trigonal Mg2CdZnO4 in P3m1, at 6 GPa | DFT (LDA) | volume 12 Å^3/atom
monoclinic ordered Si0.5Sn0.5 in C2/c, +0.5% biaxial strain in the (001) plane | GFN1-xTB (tight binding) | volume 27 Å^3/atom
trigonal TaMoSe2Te2 in P3m1 | r2SCAN+rVV10 | volume 24 Å^3/atom
tetragonal NbZr3O8 in I4/mmm | DFT-r2SCAN | volume 11 Å^3/atom
monoclinic Zr2Ti2CoPt in C2/m, +1% biaxial strain in the (100) plane | EAM (force field) | volume 18 Å^3/atom
tetragonal Pt2CuAl in P4/mmm, +1.5% uniaxial strain along [110] | DFT-PBEsol | volume 14 Å^3/atom
trigonal ordered AlSe0.75S0.25 in P3m1 | PBE+D3(BJ) | volume 24 Å^3/atom
monoclinic ordered Ga0.2Al0.8As in Cm | GFN1-xTB (tight binding) | volume 22 Å^3/atom